Calculated properties

AgPt (space group No. 47), SL with (m, n) = (3, 3); PET-OMAD-S (machine-learned potential); volume 15.7 Å3/atom
InN2Sc (space group No. 156), SL with (m, n) = (2, 2); r²SCAN; average electron effective mass 0.22 m0